[HSE] Zr3TiC2Sn2 [P3m1], +1.2% uniaxial strain along [11-20]: calculated electronic band gap = 0.00 eV